Simulation summary

Formula  Method  Energy per atom referenced to the P6322 structure [meV/atom]
stishovite (SiO2)  SevenNet-l3i5 (machine-learned potential)  194.9